Relaxed structures from a DFT study of these cases:
- an O vacancy with added Cl near the interface of amorphous Al2O3 on amorphous SiO2
- an O vacancy near the interface of amorphous Al2O3 on amorphous SiO2

They can include metastable forms and reference structures, such as a clean host or a free molecule. Learned potentials proposed many of the starting structures, and made any amorphous part.

A periodic cell (Al52ClO147Si35, charge +1), relaxed in r2SCAN:
235
Lattice="11 0 0 0 11 0 0 0 24.3453" pbc="T T T"
Al 2.395 8.389 0.035
Al 5.349 0.999 0.135
Al 2.51 2.914 0.152
O 2.881 6.326 0.186
Si 7.151 7.42 0.24
O 1.064 1.952 0.385
Si 8.926 5.155 0.415
O 4.202 8.679 0.351
O 4.077 2.163 0.535
Al 6.025 4.81 0.587
O 2.392 10.272 0.607
Al 0.898 0.21 0.748
Al 10.534 2.815 0.843
O 9.451 1.551 1.174
O 7.678 4.354 1.159
O 6.085 6.545 1.162
Al 9.876 7.753 1.22
O 8.118 8.305 1.246
Al 3.861 9.991 1.605
O 5.15 0.188 1.746
O 9.572 6.03 1.662
O 1.866 7.976 1.688
O 2.643 3.734 1.777
Al 2.393 6.293 1.917
O 5.458 4.112 2.087
Al 4.178 2.968 2.193
O 10.941 3.575 2.393
O 0.639 10.871 2.504
Al 8.518 1.283 2.56
O 10.529 8.544 2.586
Al 7.431 9.112 2.804
O 7.508 10.854 2.784
Al 5.449 6.798 2.882
O 5.817 8.488 2.926
Al 1.275 9.192 2.851
Al 7.147 4.123 3.003
Al 10.332 5.155 3.027
O 1.228 5.559 3.033
O 7.101 2.283 3.126
O 3.71 6.447 3.143
Al 1.527 3.694 3.217
O 3.083 9.868 3.179
Al 5.94 0.868 3.261
O 4.422 1.993 3.639
O 8.776 4.361 3.738
Al 0.332 0.873 3.913
O 9.629 1.401 3.949
O 1.649 2.016 3.935
O 6.393 5.65 3.909
O 8.402 8.444 4.091
O 10.137 6.314 4.325
Al 10.201 8.041 4.319
O 2.803 4.073 4.435
O 0.977 8.594 4.507
Al 3.008 5.783 4.714
Al 3.866 10.319 4.676
O 5.557 10.852 4.705
Al 3.174 2.359 5
Al 9.413 2.501 5.323
O 10.869 3.472 5.381
Al 9.115 5.265 5.372
O 0.26 10.925 5.468
O 3.015 0.565 5.621
Al 6.198 6.003 5.719
O 3.557 8.866 5.651
O 4.38 5.768 5.781
Al 7.874 8.27 5.785
O 7.976 6.453 6.026
Al 1.871 8.379 5.96
O 8.384 3.716 6.109
O 1.982 6.63 6.079
O 6.083 7.798 6.104
O 7.985 10.096 6.112
Al 6.5 0.062 6.245
O 9.854 8.404 6.204
Al 9.691 10.511 6.426
Al 1.607 0.194 6.596
O 9.523 1.341 6.661
O 6.541 1.693 6.672
O 3.531 3.003 6.708
O 10.288 5.593 6.751
Al 4.74 8.576 6.906
Al 10.972 4.041 7.011
O 6.079 4.648 6.963
Al 7.074 3.225 7.135
Al 4.335 4.605 7.222
O 5.682 9.999 7.336
O 1.67 9.552 7.367
Al 9.904 7.062 7.614
O 1.27 1.524 7.692
O 1.541 4.291 7.703
Al 1.883 6.004 7.773
Al 10.489 1.427 8.23
O 10.078 10.618 8.192
Al 2.517 2.861 8.262
O 3.574 5.939 8.3
O 10.102 3.224 8.366
O 0.551 7.03 8.451
O 3.99 8.792 8.545
O 8.85 8.197 8.595
O 7.277 3.434 8.937
O 8.797 5.75 8.855
O 4.231 3.686 9.009
Al 2.407 9.399 9.025
Al 5.713 9.56 9.061
Al 8.895 4.088 9.303
Al 9.01 9.811 9.316
Al 7.79 7.062 9.418
O 6.197 7.841 9.588
O 7.333 10.213 9.591
O 5.055 0.127 9.726
Al 5.789 3.653 9.896
O 1.981 2.739 9.991
O 2.392 10.876 9.987
O 10.81 1.36 10.083
Al 3.752 5.387 10.086
O 1.833 5.448 10.183
Al 0.75 6.868 10.223
O 8.209 1.41 10.308
O 1.911 8.226 10.336
Al 6.633 0.628 10.517
O 5.613 5.278 10.478
Al 1.576 1.245 10.839
Si 9.553 1.793 11.015
O 9.531 3.587 11.055
O 7.776 6.737 11.143
O 4.012 6.892 11.119
O 10.326 7.029 11.127
Cl 10.106 9.797 11.147
Al 4.013 10.839 11.127
O 5.953 2.462 11.218
Al 5.865 6.951 11.23
Al 1.657 3.969 11.295
Si 2.941 7.989 11.65
O 3.374 4.127 11.781
O 3.691 9.337 11.909
O 5.82 10.933 11.965
O 3.088 0.993 12.089
Si 9.065 7.054 12.117
O 0.899 2.27 12.275
O 9.589 1.304 12.535
O 0.891 4.938 12.54
O 7.608 3.92 12.637
Si 9.166 4.232 12.677
Si 6.37 2.937 12.77
O 1.997 7.351 12.778
O 6.022 7.74 12.793
O 9.28 5.757 13.035
O 8.599 8.213 13.134
Si 10.725 2.061 13.429
Si 3.656 3.996 13.394
Si 6.072 0.188 13.548
O 5.257 3.83 13.513
O 6.828 1.631 13.602
Si 1.58 5.966 13.564
Si 3.214 1.064 13.736
O 10.021 3.461 13.774
Si 7.101 8.362 13.81
O 3.044 2.641 14.074
O 2.969 5.271 14.121
O 6.888 9.959 14.14
O 4.625 0.447 14.21
O 2.118 0.132 14.445
O 0.554 6.397 14.709
O 10.931 1.317 14.808
O 7.082 7.654 15.256
Si 1.041 0.456 15.611
Si 10.924 6.459 16.188
O 0.406 10.147 16.238
O 9.756 5.36 16.432
O 10.254 7.905 16.487
O 1.717 1.343 16.741
Si 6.867 7.795 16.851
O 1.141 6.225 17.206
O 5.369 7.296 17.199
Si 10.678 9.211 17.337
O 7.117 9.37 17.287
O 8.143 1.145 17.601
O 7.754 6.66 17.583
O 1.706 3.721 17.66
Si 8.814 5.464 17.764
O 3.165 8.29 17.926
O 8.164 3.965 17.964
Si 1.83 2.189 18.096
O 9.462 9.966 18.053
Si 7.965 10.547 18.076
Si 1.862 5.22 18.227
O 3.42 5.667 18.244
Si 4.208 7.094 18.273
O 0.651 8.806 18.546
Si 7.99 2.471 18.598
O 3.276 1.916 18.774
O 9.748 6.023 18.972
Si 2.169 8.924 19.025
O 0.717 1.697 19.189
O 6.502 2.229 19.23
O 2.541 10.463 19.232
O 7.271 10.711 19.543
O 1.125 5.242 19.678
O 4.739 7.239 19.816
Si 3.3 0.725 19.876
O 9.041 2.386 19.852
Si 6.31 0.887 20.143
O 4.803 0.334 20.186
Si 10.679 5.716 20.266
O 2.365 8.072 20.381
Si 0.785 1.357 20.794
O 2.378 1.199 21.148
O 9.751 4.666 21.062
Si 3.712 7.486 21.054
Si 9.571 3.101 21.223
O 10.976 0.051 21.272
O 10.987 6.819 21.373
O 0.055 2.551 21.596
O 6.609 1.267 21.657
O 3.42 6.162 21.914
O 4.348 8.599 22.038
O 9.903 8.944 22.162
O 8.527 2.833 22.424
Si 10.111 10.49 22.542
Si 0.017 7.846 22.607
O 8.69 0.227 22.731
Si 7.703 1.494 22.811
O 1.523 8.35 22.917
O 2.498 4.053 23.243
Si 3.447 5.342 23.299
Si 5.065 9.142 23.345
O 5.092 10.716 23.384
O 6.496 8.39 23.516
O 4.971 4.879 23.617
O 8.023 6.227 23.882
O 10.848 10.51 23.965
O 10.517 7.312 24.055
O 6.876 1.723 24.18
O 10.023 4.171 24.208

A periodic cell (Al52ClO147Si35, net moment 1 μB), relaxed in r2SCAN:
235
Lattice="11 0 0 0 11 0 0 0 24.3453" pbc="T T T"
Al 2.404 8.402 0.035
Al 5.355 0.991 0.141
Al 2.516 2.914 0.133
O 2.879 6.337 0.182
Si 7.143 7.416 0.229
O 1.067 1.95 0.35
O 4.212 8.683 0.339
Si 8.914 5.152 0.4
O 4.088 2.166 0.509
Al 6.009 4.814 0.573
O 2.416 10.279 0.586
Al 0.916 0.207 0.728
Al 10.535 2.809 0.821
O 9.448 1.542 1.136
O 7.663 4.345 1.122
O 6.085 6.542 1.159
Al 9.86 7.756 1.224
O 8.104 8.31 1.233
O 9.551 6.033 1.642
Al 3.866 9.975 1.618
O 5.143 0.183 1.741
O 1.873 7.991 1.684
O 2.647 3.723 1.753
Al 2.39 6.305 1.918
O 5.449 4.115 2.07
Al 4.178 2.96 2.181
O 10.933 3.545 2.378
Al 8.516 1.271 2.527
O 0.641 10.863 2.474
O 10.516 8.542 2.587
Al 7.411 9.105 2.807
O 7.504 10.845 2.76
Al 5.446 6.786 2.896
O 5.792 8.485 2.901
Al 1.267 9.186 2.863
Al 7.138 4.11 2.989
Al 10.33 5.144 2.988
O 1.195 5.542 2.96
O 7.101 2.274 3.09
Al 1.527 3.689 3.189
O 3.703 6.434 3.154
O 3.075 9.863 3.18
Al 5.94 0.865 3.257
O 4.437 1.997 3.629
O 8.774 4.353 3.689
Al 0.345 0.878 3.884
O 9.624 1.364 3.92
O 1.675 2.003 3.882
O 6.389 5.629 3.915
O 8.377 8.438 4.096
O 10.13 6.289 4.298
Al 10.19 8.017 4.318
O 2.793 4.072 4.412
O 0.971 8.555 4.5
Al 3.034 5.765 4.746
Al 3.872 10.284 4.685
O 5.565 10.832 4.685
Al 3.179 2.35 4.984
Al 9.404 2.43 5.323
Al 9.117 5.211 5.331
O 10.875 3.373 5.361
O 0.283 10.915 5.425
O 3.024 0.553 5.6
O 3.541 8.813 5.626
Al 6.217 5.959 5.747
O 4.402 5.728 5.81
Al 7.876 8.236 5.804
O 8.003 6.41 6.024
Al 1.853 8.334 5.965
O 8.364 3.664 6.055
O 1.971 6.582 6.076
O 6.091 7.757 6.1
O 9.846 8.377 6.17
O 7.972 10.054 6.204
Al 6.474 0.036 6.252
Al 9.722 10.469 6.355
Al 1.623 0.169 6.578
O 9.518 1.276 6.655
O 6.54 1.666 6.675
O 3.525 2.987 6.688
O 10.294 5.501 6.701
Al 4.705 8.49 6.898
Al 10.983 3.953 6.989
O 6.097 4.617 7.026
Al 7.105 3.184 7.159
Al 4.332 4.575 7.257
O 5.573 9.977 7.279
O 1.647 9.53 7.351
Al 9.788 6.91 7.595
O 1.26 1.478 7.691
O 1.535 4.254 7.689
Al 1.83 5.976 7.785
O 10.081 10.541 8.149
Al 10.492 1.37 8.249
Al 2.516 2.829 8.25
O 10.116 3.144 8.347
O 3.522 5.897 8.33
O 8.662 8.112 8.447
O 0.436 6.96 8.462
O 3.95 8.752 8.55
O 8.742 5.716 8.775
Al 8.76 9.763 8.937
O 7.353 3.323 8.975
O 4.228 3.648 8.99
Al 2.363 9.363 9.018
Al 5.605 9.602 9.022
Al 8.979 4.064 9.346
Al 7.669 6.975 9.385
O 7.238 10.423 9.357
O 4.958 0.128 9.727
O 6.181 7.949 9.679
Al 5.813 3.667 9.837
O 1.923 2.729 9.953
O 2.34 10.822 10.02
Al 3.693 5.34 10.119
O 10.79 1.131 10.151
O 1.753 5.431 10.208
Al 0.66 6.826 10.23
O 1.837 8.193 10.342
O 5.592 5.298 10.42
Al 6.542 0.685 10.508
Al 1.59 1.251 10.83
O 8.201 1.254 10.875
O 9.74 4.077 10.927
Cl 9.709 9.631 10.976
O 5.855 2.412 11.119
O 7.749 6.716 11.133
O 3.965 6.865 11.141
Al 3.958 10.786 11.133
Si 9.627 0.704 11.21
Al 5.819 6.97 11.247
O 10.303 7.108 11.227
Al 1.523 3.956 11.298
O 3.31 4.133 11.726
Si 2.88 7.961 11.651
O 3.626 9.305 11.944
O 5.769 10.892 11.941
O 3.075 0.984 12.084
O 0.932 2.356 12.223
Si 9.006 6.982 12.168
O 7.561 3.928 12.259
Si 9.134 4.245 12.422
Si 6.38 2.942 12.625
O 0.876 4.914 12.641
O 10.092 0.741 12.74
O 1.958 7.348 12.808
O 5.997 7.729 12.827
O 9.188 5.695 13.102
O 8.571 8.185 13.159
Si 3.675 4.011 13.322
Si 10.804 2.066 13.388
O 5.284 3.85 13.387
Si 6.066 0.207 13.503
O 6.826 1.655 13.505
O 9.728 3.225 13.493
Si 1.606 5.957 13.6
Si 3.224 1.083 13.722
Si 7.076 8.376 13.823
O 3.091 2.663 14.044
O 3.035 5.288 14.091
O 6.897 9.989 14.109
O 4.633 0.46 14.205
O 2.101 0.179 14.442
O 0.633 6.39 14.792
O 0.175 1.751 14.909
O 7.059 7.712 15.293
Si 1.077 0.616 15.623
Si 10.955 6.516 16.233
O 0.221 10.383 16.165
O 9.764 5.44 16.471
O 10.33 7.996 16.457
O 1.897 1.278 16.819
Si 6.852 7.833 16.885
O 5.378 7.263 17.231
O 1.117 6.266 17.315
Si 10.668 9.344 17.278
O 7.057 9.414 17.334
O 8.135 1.183 17.622
O 7.782 6.734 17.624
O 1.703 3.718 17.661
Si 8.824 5.519 17.799
O 3.168 8.275 17.891
O 8.177 4.014 17.988
Si 1.886 2.197 18.131
O 9.418 9.97 18.062
Si 7.939 10.585 18.1
Si 1.848 5.207 18.269
O 3.407 5.653 18.283
Si 4.197 7.081 18.285
O 0.706 9.011 18.453
Si 7.998 2.515 18.615
O 3.303 2.005 18.891
O 9.751 6.052 19.023
Si 2.208 8.981 18.975
O 0.746 1.667 19.179
O 2.69 10.486 19.198
O 6.511 2.284 19.252
O 7.275 10.765 19.579
O 1.105 5.174 19.718
O 4.709 7.262 19.828
Si 3.335 0.756 19.93
O 9.05 2.412 19.869
Si 6.335 0.954 20.187
O 4.834 0.405 20.28
Si 10.675 5.699 20.309
O 2.334 8.114 20.337
Si 0.78 1.358 20.79
O 9.711 4.678 21.104
Si 3.666 7.523 21.053
O 2.354 1.137 21.185
Si 9.599 3.102 21.247
O 10.891 0.104 21.254
O 0.027 6.791 21.409
O 0.115 2.608 21.557
O 6.653 1.36 21.685
O 3.378 6.194 21.907
O 4.317 8.634 22.027
O 9.936 8.935 22.123
O 8.636 2.759 22.491
Si 10.091 10.479 22.536
Si 0.043 7.851 22.614
O 8.636 0.139 22.766
Si 7.734 1.469 22.865
O 1.549 8.358 22.903
O 2.505 4.061 23.227
Si 3.438 5.362 23.29
Si 5.068 9.146 23.332
O 5.138 10.719 23.364
O 6.485 8.363 23.483
O 4.971 4.911 23.587
O 8.029 6.236 23.863
O 10.869 10.518 23.931
O 10.534 7.351 24.064
O 6.893 1.711 24.218
O 10.034 4.186 24.204

A periodic cell (Al52ClO147Si35, net moment 1 μB), relaxed in r2SCAN:
235
Lattice="11 0 0 0 11 0 0 0 24.3453" pbc="T T T"
Al 2.389 8.405 0.036
Al 5.345 0.995 0.133
Al 2.499 2.912 0.142
O 2.873 6.334 0.189
Si 7.136 7.419 0.237
O 4.196 8.687 0.344
O 1.05 1.948 0.366
Si 8.903 5.151 0.404
O 4.071 2.16 0.515
Al 5.999 4.814 0.58
O 2.396 10.284 0.598
Al 0.895 0.209 0.752
Al 10.518 2.807 0.836
O 7.651 4.349 1.133
O 9.434 1.54 1.163
O 6.072 6.545 1.163
Al 9.86 7.757 1.227
O 8.101 8.311 1.238
O 9.549 6.034 1.641
Al 3.853 9.987 1.614
O 5.14 0.186 1.741
O 1.869 7.992 1.689
O 2.63 3.711 1.768
Al 2.382 6.306 1.925
O 5.435 4.108 2.073
Al 4.164 2.955 2.186
O 10.919 3.55 2.387
O 0.631 10.861 2.502
Al 8.507 1.279 2.558
O 10.524 8.533 2.596
Al 7.415 9.105 2.811
O 7.495 10.848 2.778
Al 5.434 6.79 2.897
O 5.798 8.482 2.919
Al 1.263 9.185 2.872
Al 7.129 4.119 2.996
Al 10.316 5.147 2.995
O 1.19 5.542 2.964
O 7.084 2.279 3.104
Al 1.509 3.688 3.204
O 3.69 6.443 3.166
O 3.073 9.863 3.183
Al 5.927 0.866 3.263
O 4.411 1.988 3.633
O 8.758 4.381 3.688
Al 0.323 0.866 3.917
O 9.614 1.381 3.947
O 1.645 2.003 3.911
O 6.364 5.628 3.909
O 8.391 8.411 4.073
O 10.15 6.288 4.309
Al 10.195 8.012 4.333
O 2.775 4.072 4.424
O 0.978 8.561 4.519
Al 3.86 10.299 4.686
O 5.547 10.841 4.696
Al 3.029 5.762 4.76
Al 3.155 2.345 4.997
Al 9.123 5.226 5.348
Al 9.409 2.437 5.361
O 10.859 3.413 5.371
O 0.246 10.9 5.455
O 2.99 0.54 5.609
O 3.569 8.831 5.64
Al 6.21 5.962 5.742
O 4.399 5.725 5.809
Al 7.877 8.237 5.777
O 7.979 6.415 5.985
Al 1.883 8.342 5.97
O 8.364 3.681 6.053
O 1.998 6.6 6.106
O 6.092 7.763 6.117
O 7.98 10.069 6.083
Al 6.507 0.048 6.237
O 9.82 8.361 6.202
Al 9.685 10.466 6.437
Al 1.588 0.157 6.598
O 6.551 1.682 6.64
O 9.5 1.288 6.689
O 3.532 2.974 6.684
O 10.295 5.551 6.718
Al 4.751 8.556 6.908
Al 10.98 4 6.999
O 6.096 4.617 7.001
Al 7.108 3.196 7.155
Al 4.344 4.564 7.262
O 5.683 9.987 7.319
O 1.679 9.513 7.358
Al 9.849 6.973 7.646
O 1.264 1.494 7.677
O 1.553 4.255 7.671
Al 1.87 5.964 7.819
Al 2.519 2.824 8.25
O 10.128 10.556 8.171
Al 10.494 1.4 8.27
O 10.106 3.189 8.331
O 3.56 5.888 8.338
O 0.502 6.967 8.466
O 4.005 8.766 8.529
O 8.721 5.742 8.732
O 8.868 8.191 8.652
O 7.337 3.341 8.953
O 4.242 3.622 8.974
Al 2.421 9.36 9.021
Al 5.731 9.569 9.056
Al 8.957 4.09 9.343
Al 7.784 7.044 9.429
Al 9.052 9.811 9.351
O 7.35 10.283 9.543
O 6.212 7.863 9.613
O 5.049 0.104 9.718
Al 5.815 3.628 9.853
O 1.955 2.712 9.951
O 2.401 10.847 9.963
O 10.789 1.244 10.103
Al 3.716 5.306 10.138
O 1.782 5.397 10.184
Al 0.712 6.813 10.241
O 1.961 8.121 10.278
O 5.601 5.252 10.426
Al 6.607 0.659 10.548
Al 1.553 1.227 10.806
O 8.155 1.463 10.847
O 9.687 4.119 10.926
Si 9.538 0.659 11.04
O 7.766 6.691 11.144
Cl 10.617 9.536 11.055
Al 3.997 10.816 11.111
O 5.808 2.411 11.151
O 4.019 6.823 11.16
Al 5.864 6.914 11.228
O 10.306 6.943 11.186
Al 1.53 3.921 11.299
Si 2.947 7.941 11.627
O 3.313 4.117 11.73
O 3.68 9.299 11.869
O 5.771 10.909 11.963
O 3.053 0.952 12.082
O 0.905 2.318 12.206
Si 9.039 6.975 12.163
O 7.525 3.963 12.296
Si 9.105 4.262 12.432
O 9.942 0.755 12.611
Si 6.365 2.946 12.641
O 0.885 4.911 12.615
O 1.98 7.341 12.758
O 6.027 7.744 12.781
O 9.165 5.71 13.137
O 8.598 8.244 13.073
Si 10.708 2.001 13.303
Si 3.662 3.998 13.332
O 5.264 3.841 13.42
Si 6.063 0.221 13.524
O 6.817 1.668 13.532
O 9.731 3.241 13.481
Si 1.606 5.959 13.57
Si 3.206 1.069 13.718
Si 7.107 8.395 13.775
O 3.06 2.651 14.037
O 3.022 5.285 14.089
O 6.899 9.995 14.112
O 4.621 0.463 14.212
O 2.104 0.159 14.457
O 0.624 6.423 14.746
O 0.066 1.621 14.819
O 7.097 7.704 15.239
Si 1.022 0.583 15.586
Si 10.954 6.507 16.195
O 0.24 10.316 16.163
O 9.79 5.404 16.445
O 10.291 7.964 16.456
O 1.77 1.318 16.79
Si 6.876 7.823 16.831
O 5.392 7.29 17.203
O 1.137 6.28 17.261
Si 10.666 9.302 17.279
O 7.096 9.4 17.286
O 8.153 1.168 17.607
O 7.782 6.703 17.569
O 1.704 3.745 17.657
Si 8.835 5.501 17.761
O 3.204 8.324 17.909
O 8.188 3.997 17.967
Si 1.846 2.215 18.107
O 9.439 9.96 18.076
Si 7.956 10.569 18.075
Si 1.86 5.24 18.239
O 3.419 5.688 18.254
Si 4.221 7.11 18.269
O 0.7 8.935 18.45
Si 8.006 2.501 18.594
O 3.284 1.98 18.818
O 9.749 6.054 18.989
Si 2.197 8.975 18.986
O 0.73 1.724 19.202
O 6.517 2.267 19.229
O 2.596 10.498 19.242
O 7.264 10.74 19.544
O 1.122 5.233 19.693
O 4.73 7.256 19.822
Si 3.315 0.771 19.899
O 9.048 2.406 19.858
Si 6.323 0.929 20.146
O 4.816 0.389 20.214
Si 10.679 5.726 20.276
O 2.346 8.095 20.339
Si 0.79 1.384 20.805
Si 3.682 7.507 21.044
O 9.738 4.685 21.071
O 2.379 1.218 21.171
Si 9.575 3.118 21.232
O 10.973 0.083 21.278
O 10.997 6.822 21.387
O 0.064 2.583 21.602
O 6.627 1.307 21.657
O 3.385 6.185 21.909
O 4.32 8.618 22.03
O 9.915 8.959 22.138
O 8.545 2.835 22.441
Si 10.112 10.501 22.541
Si 0.021 7.863 22.608
O 8.685 0.225 22.735
Si 7.71 1.502 22.824
O 1.531 8.361 22.908
O 2.489 4.062 23.24
Si 3.429 5.358 23.294
Si 5.056 9.145 23.335
O 5.109 10.718 23.368
O 6.478 8.375 23.501
O 4.959 4.902 23.597
O 8.014 6.234 23.869
O 10.848 10.508 23.962
O 10.517 7.35 24.058
O 6.873 1.723 24.185
O 10.011 4.172 24.208

A periodic cell (Al52ClO147Si35, net moment 1 μB), relaxed in r2SCAN:
235
Lattice="11 0 0 0 11 0 0 0 24.3453" pbc="T T T"
Al 2.465 8.436 0.061
Al 5.364 0.956 0.177
Al 2.568 2.93 0.153
O 2.932 6.277 0.201
Si 7.192 7.388 0.194
O 4.285 8.591 0.304
O 1.143 1.945 0.404
Si 8.973 5.132 0.408
O 4.117 2.157 0.547
Al 6.067 4.793 0.569
O 2.572 10.225 0.676
Al 1.095 0.189 0.763
Al 10.594 2.794 0.846
O 9.453 1.576 1.136
O 7.718 4.328 1.13
O 6.154 6.524 1.161
Al 9.899 7.754 1.222
O 8.137 8.314 1.188
O 9.595 6.029 1.65
O 1.925 7.955 1.69
Al 4.109 9.762 1.748
O 5.186 0.17 1.779
O 2.692 3.761 1.773
Al 2.433 6.267 1.919
O 5.495 4.106 2.067
Al 4.213 2.968 2.203
O 10.984 3.558 2.396
Al 8.536 1.282 2.526
O 0.736 10.861 2.493
O 10.567 8.559 2.568
O 5.711 8.574 2.688
Al 7.405 9.126 2.726
O 7.532 10.855 2.764
Al 5.473 6.815 2.88
Al 1.351 9.176 2.865
Al 7.167 4.114 2.989
Al 10.364 5.147 3.01
O 1.245 5.553 3.021
O 7.129 2.278 3.128
Al 1.571 3.701 3.219
O 3.742 6.449 3.162
O 3.149 9.787 3.236
Al 5.956 0.872 3.284
O 4.471 2.014 3.655
O 8.799 4.359 3.692
Al 0.386 0.877 3.884
O 9.665 1.36 3.9
O 1.712 2.015 3.903
O 6.412 5.648 3.897
O 8.356 8.387 3.981
O 10.137 6.301 4.308
Al 10.213 8.032 4.282
O 2.851 4.088 4.431
O 1.006 8.544 4.491
O 5.569 10.815 4.687
Al 3.027 5.798 4.753
Al 3.893 10.234 4.758
Al 3.205 2.346 5
Al 9.421 2.419 5.303
Al 9.106 5.22 5.33
O 10.89 3.362 5.356
O 0.304 10.91 5.413
O 3.041 0.535 5.627
Al 6.218 6.001 5.731
O 6.091 7.835 5.719
Al 7.882 8.261 5.699
O 3.546 8.771 5.695
O 4.38 5.852 5.856
O 8.369 3.645 6.041
Al 1.851 8.328 5.977
O 8.014 6.439 6.055
O 1.93 6.576 6.089
O 9.833 8.456 6.075
O 7.976 10.07 6.103
Al 9.726 10.433 6.327
Al 6.472 10.99 6.255
Al 1.619 0.157 6.578
O 9.529 1.255 6.624
O 6.527 1.618 6.688
O 3.501 2.997 6.692
O 10.275 5.483 6.705
O 6.052 4.543 6.881
Al 4.798 8.318 6.882
Al 10.941 3.924 6.99
Al 7.083 3.155 7.12
O 5.616 9.862 7.249
Al 4.314 4.606 7.252
O 1.612 9.52 7.353
Al 9.679 6.832 7.641
O 1.247 1.459 7.692
O 1.486 4.231 7.69
Al 1.756 5.951 7.782
O 10.033 10.519 8.134
Al 10.468 1.34 8.232
Al 2.494 2.835 8.243
O 10.068 3.111 8.337
O 3.445 5.888 8.331
O 0.378 6.958 8.442
O 8.57 8.095 8.394
O 3.922 8.745 8.521
O 8.697 5.705 8.773
O 7.302 3.336 8.939
Al 8.704 9.731 8.915
O 4.208 3.656 8.967
Al 2.355 9.354 9.004
Al 5.552 9.608 9.002
Al 7.416 6.943 9.225
Al 8.936 4.057 9.329
O 7.209 10.48 9.282
O 4.915 0.143 9.691
Al 5.779 3.689 9.824
O 1.899 2.726 9.941
O 6.117 8.11 9.854
O 2.313 10.821 9.994
O 10.764 1.115 10.133
Al 3.647 5.354 10.117
O 1.694 5.431 10.194
Al 0.612 6.834 10.208
O 1.8 8.192 10.317
O 5.539 5.321 10.397
Al 6.513 0.691 10.463
Al 1.559 1.247 10.81
O 8.17 1.27 10.844
O 9.723 4.053 10.9
O 7.673 6.691 11.038
Cl 9.648 9.632 10.954
O 5.815 2.411 11.083
Al 3.932 10.79 11.111
Si 9.588 0.702 11.184
O 3.913 6.859 11.154
O 10.244 7.111 11.174
Al 1.476 3.956 11.283
Al 5.78 6.999 11.272
Si 2.833 7.965 11.638
O 3.269 4.138 11.699
O 3.583 9.31 11.92
O 5.739 10.891 11.9
O 3.033 0.978 12.065
Si 8.917 6.971 12.069
O 0.894 2.352 12.203
O 7.532 3.907 12.206
Si 9.101 4.243 12.387
Si 6.348 2.933 12.59
O 0.838 4.912 12.631
O 10.049 0.745 12.715
O 1.896 7.361 12.789
O 5.942 7.672 12.887
O 9.126 5.703 13.035
O 8.508 8.177 13.077
O 5.254 3.849 13.347
Si 3.645 4.02 13.292
Si 10.762 2.068 13.368
Si 6.035 0.197 13.466
O 6.795 1.647 13.468
O 9.693 3.234 13.473
Si 1.566 5.963 13.582
Si 3.193 1.09 13.701
Si 7.054 8.358 13.815
O 3.064 2.672 14.016
O 3.007 5.3 14.058
O 6.855 9.976 14.079
O 4.604 0.461 14.167
O 2.08 0.198 14.447
O 0.606 6.384 14.788
O 0.136 1.749 14.889
O 7.116 7.725 15.298
Si 1.046 0.631 15.62
Si 10.947 6.521 16.236
O 0.208 10.386 16.16
O 9.763 5.443 16.491
O 10.325 8.001 16.469
O 1.841 1.301 16.829
Si 6.878 7.849 16.884
O 5.393 7.294 17.209
O 1.123 6.284 17.307
Si 10.678 9.348 17.286
O 7.085 9.43 17.328
O 7.786 6.745 17.646
O 8.156 1.198 17.656
O 1.731 3.742 17.667
Si 8.828 5.53 17.822
O 3.206 8.33 17.907
O 8.182 4.026 18.023
Si 1.89 2.22 18.14
O 9.44 9.98 18.086
Si 7.959 10.593 18.112
Si 1.865 5.236 18.264
O 3.42 5.693 18.261
Si 4.22 7.114 18.274
O 0.73 9.014 18.447
Si 8.017 2.527 18.654
O 3.322 1.995 18.864
O 9.762 6.065 19.04
Si 2.224 8.996 18.998
O 0.763 1.733 19.222
O 6.54 2.286 19.309
O 2.666 10.503 19.277
O 7.282 10.75 19.585
O 1.13 5.207 19.719
O 4.742 7.261 19.817
Si 3.352 0.786 19.949
O 9.076 2.435 19.902
Si 6.362 0.939 20.218
O 4.848 0.425 20.3
Si 10.702 5.728 20.318
O 2.358 8.092 20.337
Si 0.813 1.4 20.827
Si 3.704 7.52 21.046
O 9.76 4.702 21.132
O 2.398 1.227 21.206
O 10.987 0.099 21.279
Si 9.6 3.132 21.287
O 0.046 6.84 21.402
O 0.096 2.598 21.633
O 6.712 1.275 21.723
O 3.437 6.198 21.921
O 4.356 8.655 21.991
O 9.986 8.977 22.197
O 8.581 2.837 22.502
Si 0.09 7.866 22.636
Si 10.196 10.521 22.59
O 8.771 0.231 22.843
Si 7.77 1.491 22.909
O 1.603 8.352 22.932
O 2.575 4.036 23.213
Si 3.498 5.346 23.292
Si 5.119 9.11 23.31
O 6.533 8.309 23.428
O 5.205 10.678 23.398
O 5.036 4.897 23.58
O 8.086 6.202 23.855
O 0.018 10.546 23.962
O 10.579 7.33 24.072
O 6.894 1.708 24.245
O 10.103 4.172 24.221
